Simulation summary

Zn₄YSi₂ (Cmmm)
functional: DFT-r2SCAN
free-carrier plasma energy without interband screening: 5.05 eV
minimum Drude plasma frequency over polarization directions: 4.46 eV
energy of the lowest plasmon mode: 14.60 eV
plasmonic FOM (−Re ε/Im ε) at 633 nm: 0.24
fraction of incident sunlight absorbed by an opaque specimen: 34 %
visible transmittance T_vis at a film thickness of 10 nm: 16 %